DFT results

DFT-PBEsol gives Al1 Fe2 Ge1 in Fmm2 (FM spin arrangement) an electronic DOS in a window of about ±0.4 eV centered on the Fermi energy of 0.898 states/eV per atom and a maximum spin magnetic moment on a single atom of 0.083 μB. TPSS predicts that Sr3Mo2Se7 in I4/mmm has an electronic DOS in a window of about ±0.4 eV centered on the Fermi energy of 0.586 states/eV per atom, a DOS spin polarization near E<sub>F</sub> of 52.33 % and a maximum spin magnetic moment on a single atom of 1.317 μB. DFT-PBEsol gives Ga3 Hf5 in P6<sub>3</sub>/mcm (cell parameters taken from Y<sub>5</sub>Ga<sub>3</sub>) an electronic DOS in a window of about ±0.4 eV centered on the Fermi energy of 0.897 states/eV per atom. DFT-r2SCAN predicts that Be1 Cu2 Pb1 Se4 in Ama2 (shear strain of +3% between the [010] and [001] directions) has an electronic DOS in a window of about ±0.4 eV centered on the Fermi energy of 0.406 states/eV per atom, an energy relative to the unstrained structure of 1.721 meV atom⁻¹ and a tangential stress of 0.771 GPa. DFT-PBEsol predicts that Ag1 Au5 In4 Sb4 in P-1 (+1% equibiaxial strain in (100)) has an electronic DOS in a window of about ±0.4 eV centered on the Fermi energy of 0.384 states/eV per atom, an energy relative to the unstrained structure of 1.251 meV atom⁻¹ and a direction-averaged in-plane stress σ<sub>ip</sub> (positive for tension) of 0.915 GPa. optPBE-vdW gives Mn2N in Pbcn (no spin) an electronic DOS in a window of about ±0.4 eV centered on the Fermi energy of 1.411 states/eV per atom and an energy referenced to the solution from a ferromagnetic initial guess of 102.9 meV per Mn atom. r²SCAN+rVV10 gives Ca4CoNi3Ga8 in Cm an electronic DOS in a window of about ±0.4 eV centered on the Fermi energy of 0.491 states/eV per atom. r²SCAN+SOC predicts that gamma-Au<sub>9</sub>In<sub>4</sub> has an electronic DOS in a window of about ±0.4 eV centered on the Fermi energy of 0.208 states/eV per atom. vdW-DF2 gives Au7 Cu2 In2 in Immm (biaxially strained by +3% in the (001) plane, cell otherwise fixed) an electronic DOS in a window of about ±0.4 eV centered on the Fermi energy of 0.317 states/eV per atom. DFT-r2SCAN predicts that O49 Zr27 in P3m1 (biaxially strained by +1.6% in the (11-20) plane, cell otherwise fixed) (remark: doubtful: the cells may differ in a second way, such as a distortion that only some of them made, so their differences needn't come from the stated change) has an electronic DOS in a window of about ±0.4 eV centered on the Fermi energy of 0.128 states/eV per atom, an energy relative to the unstrained structure of 10.88 meV atom⁻¹ and a direction-averaged in-plane stress σ<sub>ip</sub> (positive for tension) of 7.609 GPa. DFT-HSE06 gives Nb16CuPt in Cmmm (+2.4% biaxial strain in the (010) plane, other dimensions held) an electronic DOS in a window of about ±0.4 eV centered on the Fermi energy of 0.825 states/eV per atom, an energy relative to the unstrained structure of 23.71 meV atom⁻¹ and a direction-averaged in-plane stress σ<sub>ip</sub> (positive for tension) of 8.532 GPa. LAK gives Al6PSb5 in Pmmm (at 1.5 GPa) an electronic DOS in a window of about ±0.4 eV centered on the Fermi energy of 0.428 states/eV per atom. DFT-HSE06 gives iron distannide in Fddd (alternating spin-up and spin-down (010) planes) an electronic DOS in a window of about ±0.4 eV centered on the Fermi energy of 0.336 states/eV per atom, a maximum spin magnetic moment on a single atom of 3.029 μB and an energy relative to the ferromagnetically initialized state of 260.3 meV per Fe atom. Experimentally, FeSn2 (C16 (CuAl2 type), I4/mcm) has an ordered moment of 1.64 μB (for Fe, 5 K). DFT-PBEsol predicts that O3 Pb1 Ru1 in P6<sub>3</sub>/mmc (cell parameters taken from BaRuO<sub>3</sub>) has an electronic DOS in a window of about ±0.4 eV centered on the Fermi energy of 0.603 states/eV per atom, a DOS spin polarization near E<sub>F</sub> of -7.04 % and a maximum spin magnetic moment on a single atom of 1.020 μB. vdW-DF-C09 predicts that Ir5 Mn2 Rh5 in Pmmm has an electronic DOS in a window of about ±0.4 eV centered on the Fermi energy of 1.041 states/eV per atom, a DOS spin polarization near E<sub>F</sub> of 22.63 % and a maximum spin magnetic moment on a single atom of 2.651 μB. DFT (LDA) gives Hf3ZrFe4 in I4/mmm (I4/mmm order with 50% unlike pairs) an electronic DOS in a window of about ±0.4 eV centered on the Fermi energy of 0.662 states/eV per atom. TPSS gives CaCu4Sb2 in P42/mnm an electronic DOS in a window of about ±0.4 eV centered on the Fermi energy of 0.274 states/eV per atom. MS0 gives CaTaO3 in I4/mcm an electronic DOS in a window of about ±0.4 eV centered on the Fermi energy of 0.289 states/eV per atom. r²SCAN+SOC predicts that In2 Rh6 Sn1 Ti3 in Immm has an electronic DOS in a window of about ±0.4 eV centered on the Fermi energy of 0.411 states/eV per atom. DFT-r2SCAN gives TiNiAl6 in C2/m (C2/m order with 50% unlike pairs) an electronic DOS in a window of about ±0.4 eV centered on the Fermi energy of 0.396 states/eV per atom. r²SCAN+rVV10 predicts that As1 S5 Sc3 Y3 in Cm has an electronic DOS in a window of about ±0.4 eV centered on the Fermi energy of 0.443 states/eV per atom. vdW-DF2 gives C4N5Te3 in P-1 an electronic DOS in a window of about ±0.4 eV centered on the Fermi energy of 0.197 states/eV per atom. DFT-r2SCAN predicts that Co7 Ru1 Ta4 in P2/m has an electronic DOS in a window of about ±0.4 eV centered on the Fermi energy of 1.019 states/eV per atom, a DOS spin polarization near E<sub>F</sub> of -5.14 % and a maximum spin magnetic moment on a single atom of 1.514 μB. DFT-r2SCAN predicts that Al12 Hf1 in Fm-3m has an electronic DOS in a window of about ±0.4 eV centered on the Fermi energy of 0.377 states/eV per atom. DFT-PBEsol gives Au2 Rh2 Y3 Zn1 in Ama2 (shear strain of +4.5% between the [100] and [001] directions) an electronic DOS in a window of about ±0.4 eV centered on the Fermi energy of 0.605 states/eV per atom, an energy relative to the unstrained structure of 5.811 meV atom⁻¹ and a tangential stress of 2.078 GPa. r²SCAN-L predicts that Al1 Ga1 Y1 Zn2 in P222<sub>1</sub> has an electronic DOS in a window of about ±0.4 eV centered on the Fermi energy of 0.246 states/eV per atom. DFT-r2SCAN predicts that Ni9GeSb2 in P4/mmm (-3% uniaxial strain along [001]) has an electronic DOS in a window of about ±0.4 eV centered on the Fermi energy of 0.673 states/eV per atom, an energy relative to the unstrained structure of 5.952 meV atom⁻¹ and a uniaxial stress σ (positive in tension) of -5.010 GPa. TM predicts that Al4 As3 In2 N3 in P3m1 has an electronic DOS in a window of about ±0.4 eV centered on the Fermi energy of 0.090 states/eV per atom. r²SCAN+D3(BJ) gives Cu2 O5 Sr2 in Pbam an electronic DOS in a window of about ±0.4 eV centered on the Fermi energy of 0.447 states/eV per atom. DFT-PBEsol gives Au1 Cu2 In8 Pd1 in I4/mmm an electronic DOS in a window of about ±0.4 eV centered on the Fermi energy of 0.360 states/eV per atom. SCAN+rVV10 predicts that Zr2MnS4 in Fd-3m (spins ferromagnetic) has an electronic DOS in a window of about ±0.4 eV centered on the Fermi energy of 0.479 states/eV per atom, a DOS spin polarization near E<sub>F</sub> of -17.01 % and a maximum spin magnetic moment on a single atom of 4.068 μB. DFT-PBEsol predicts that Pd10CdGaAs2 in Pmmm (+1% biaxial strain in the (100) plane) has an electronic DOS in a window of about ±0.4 eV centered on the Fermi energy of 0.332 states/eV per atom, an energy relative to the unstrained structure of 1.781 meV atom⁻¹ and a direction-averaged in-plane stress σ<sub>ip</sub> (positive for tension) of 1.840 GPa.